Simulation summary

When the aqueous cleavage of the Si-N bond of Si(NH2)3-NH2 (a cluster model of silicon nitride) by HF with H3O⁺ (3 further explicit waters, etchant at 1 mol/L, its parts already together, associative path) is calculated with PBE0-D3(BJ)/SMD//B3LYP-D4 (remark: this method missed its lab check), the Gibbs free energy change for forming the third intermediate (adduct) from the isolated reactants at 25 °C is -118.4 kJ mol⁻¹, the G(INT4, adduct) − G(separated reactants) at 25 °C is -111.1 kJ mol⁻¹, the free energy ΔG at 25 °C of transition state 4 (formation of the Si-F bond) relative to the free reactants is -80.2 kJ mol⁻¹, the ΔG of the fifth intermediate (adduct) vs. separated reactants at 25 °C is -155.9 kJ mol⁻¹, the free-energy change for forming the sixth intermediate (adduct) from the separated reactants at 25 °C is -157.2 kJ mol⁻¹ and the ΔG of TS5 (Si–N cleavage) vs. separated reactants at 25 °C is -127.0 kJ mol⁻¹.
When the aqueous cleavage of the Zr-O bond of ZrF3-OZr(OH)3 (a cluster model of ZrO2) by H3PO4 (3 further explicit waters, etchant at 1 mol/L, a path on which the metal first binds the new group) is calculated with LC-ωPBE-D3(BJ)/SMD//B3LYP-D4 (remark: this method missed its lab check; includes the metal's uptake of water; the metal may hold too few waters; forms with a further bridge, which can be much lower, were left out), the IM3 free energy (ΔG) measured from the separate reactants at 25 °C with a new group other than water attached to the metal before bond cleavage is -141.8 kJ mol⁻¹, the ΔG_TS4 relative to the sum of the isolated reactants (Zr-O scission, T = 25 °C) is -80.3 kJ mol⁻¹ and the ΔG of the product complex vs. separated reactants (25 °C) is -88.3 kJ mol⁻¹.
We ran r2SCAN-D4/SMD//B3LYP-D4 on the breaking of the Si-O bond in a cluster model of SiO₂, Si(OSiH₃)₃-OH, on reaction with NH₃ in the aqueous phase (microsolvated by 3 extra waters, 1 mol/L etchant, associative route) (remark: this method missed its lab check) and found that its Gibbs free energy change for forming the third intermediate (adduct) from the isolated reactants at 25 °C is 74.0 kJ mol⁻¹ and its ΔG_TS4 relative to the sum of the isolated reactants (Si-O scission, T = 25 °C) is 82.0 kJ mol⁻¹.
We ran ωB97M-V/C-PCM//B3LYP-D4 on HF₂⁻-mediated Si–O bond scission in [SiF₃–OB(OH)₃]⁻ (borosilicate glass cluster model) in water (microsolvated by 3 extra waters, 1 mol/L etchant, associative route) (remark: this method missed its lab check; continuum solvation is poor at so high a charge) and found that its Gibbs free energy change for forming the third intermediate (adduct) from the isolated reactants at 25 °C is -10.2 kJ mol⁻¹, its ΔG_TS4 relative to the sum of the isolated reactants (Si-O scission, T = 25 °C) is 13.6 kJ mol⁻¹ and its ΔG of the product complex vs. separated reactants (25 °C) is -30.1 kJ mol⁻¹.
We ran ωB97M-V/SMD//B3LYP-D4 on the HF-assisted Si(NH₂)₃-N(SiH₃)₂ + H2O reaction (aqueous Si–N cleavage, silicon nitride cluster model) (microsolvated by 3 extra waters, 1 mol/L etchant, associative route) (remark: this method missed its lab check) and found that its Gibbs free energy change for forming the third intermediate (adduct) from the isolated reactants at 25 °C is -64.5 kJ mol⁻¹, its free energy ΔG at 25 °C of transition state 4 (formation of the Si-O bond) relative to the free reactants is 12.1 kJ mol⁻¹, its G(INT4, adduct) − G(separated reactants) at 25 °C is -7.0 kJ mol⁻¹, its Gibbs free energy change from the isolated reactants to the fifth transition state, which involves 2 hydrogen transfers, at 25 °C is 2.4 kJ mol⁻¹, its ΔG of the fifth intermediate (adduct) vs. separated reactants at 25 °C is -75.9 kJ mol⁻¹ and its Gibbs energy of the sixth transition state relative to the separated reactants (2 H transfers, 25 °C) is 15.8 kJ/mol.
When the rupture of the Si–N linkage of Si(NHSiH₃)₂F–NHSiH₃ (a molecular model of silicon nitride) on reaction with the F⁻ ion in water (microsolvated by 3 extra waters, 1 mol/L etchant, associative route) is calculated with ωB97M-V/SMD//B3LYP-D4 (remark: this method missed its lab check), the Gibbs free energy change for forming the third intermediate (adduct) from the isolated reactants at 25 °C is 46.5 kJ mol⁻¹, the G(INT4, adduct) − G(separated reactants) at 25 °C is 43.3 kJ mol⁻¹, the ΔG_TS4 relative to the sum of the isolated reactants (Si-N scission, T = 25 °C) is 44.1 kJ mol⁻¹ and the ΔG of the product complex vs. separated reactants (25 °C) is -22.6 kJ mol⁻¹.
When the aqueous cleavage of the Si-O bond of Si(OH)F2-OSiH3 (a cluster model of SiO2) by HF2⁻ (2 further explicit waters, etchant at 1 mol/L, associative path) is calculated with r2SCAN-D4/SMD//B3LYP-D4 (remark: this method missed its lab check), the Gibbs free energy change for forming the third intermediate (adduct) from the isolated reactants at 25 °C is -6.0 kJ mol⁻¹, the ΔG_TS4 relative to the sum of the isolated reactants (Si-O scission, T = 25 °C) is -0.9 kJ mol⁻¹ and the ΔG of the product complex vs. separated reactants (25 °C) is -20.3 kJ mol⁻¹.
When the aqueous cleavage of the B-N bond of B(OH)2-NHBH2 (a cluster model of boron nitride) by H3PO4 (microsolvated by 3 extra waters, 1 mol/L etchant, associative route) is calculated with ωB97M-V/SMD//B3LYP-D4 (remark: this method missed its lab check), the Gibbs free energy change for forming the third intermediate (adduct) from the isolated reactants at 25 °C is 52.5 kJ mol⁻¹, the G_rel of TS4 (B-N scission, H transfer, T = 25 °C, isolated reactants as zero) is 78.1 kJ mol⁻¹ and the ΔG of the product complex vs. separated reactants (25 °C) is 5.1 kJ mol⁻¹.
When aqueous-phase scission of the hafnium–oxygen bond in Hf(OH)₃-OHf(OH)₃ (a molecular model for HfO₂) by the HF₂⁻ ion (no further explicit waters, etchant at 1 mol/L, a path on which the metal first binds the new group) is calculated with ωB97M-V/SMD//B3LYP-D4 (remark: this method missed its lab check; a structure keeps a stray imaginary mode; includes the metal's uptake of water; the metal may hold too few waters; with so few waters the separated reactants lie too high, so the etchant seems too reactive; forms with a further bridge, which can be much lower, were left out), the IM3 free energy (ΔG) measured from the separate reactants at 25 °C with a new group other than water attached to the metal before bond cleavage is -118.0 kJ mol⁻¹.
When Ga-O bond scission by aqueous HF₂⁻ in Ga(OH)₂(H₂O)-OSi(OH)₃ (a model cluster for Ga silicate) (extra explicit waters: 3, etchant: 1 M, path: new group binds to the metal first) is calculated with PBE0-D3(BJ)/SMD//B3LYP-D4 (remark: this method missed its lab check; includes the metal's uptake of water; the metal may hold too few waters; forms with a further bridge, which can be much lower, were left out), the IM3 free energy (ΔG) measured from the separate reactants at 25 °C with a new group other than water attached to the metal before bond cleavage is -28.6 kJ mol⁻¹, the ΔG_TS4 relative to the sum of the isolated reactants (Ga-O scission, T = 25 °C) is -26.2 kJ mol⁻¹ and the ΔG of the product complex vs. separated reactants (25 °C) is -34.9 kJ mol⁻¹.
When Si–N bond scission by aqueous HF/H₃PO₄ in the SiN_x model cluster SiF₃-NHSiH₃ (3 extra explicit H2O, [preassociated etchant] = 1 M, associative mechanism) is calculated with ωB97M-V/C-PCM//B3LYP-D4 (remark: this method missed its lab check), the Gibbs free energy change for forming the third intermediate (adduct) from the isolated reactants at 25 °C is -42.7 kJ mol⁻¹ and the ΔG of the product complex vs. separated reactants (25 °C) is -37.7 kJ mol⁻¹.
We ran r2SCAN-D4/SMD//B3LYP-D4 on the aqueous cleavage of the Si-O bond of SiF3-OAs(OH)2 (a cluster model of arsenic-doped oxide) by F⁻ (microsolvated by 3 extra waters, 1 mol/L etchant, associative route) (remark: this method missed its lab check) and found that its Gibbs free energy change for forming the third intermediate (adduct) from the isolated reactants at 25 °C is -14.7 kJ mol⁻¹, its ΔG_TS4 relative to the sum of the isolated reactants (Si-O scission, T = 25 °C) is -11.9 kJ mol⁻¹ and its ΔG of the product complex vs. separated reactants (25 °C) is -34.2 kJ mol⁻¹.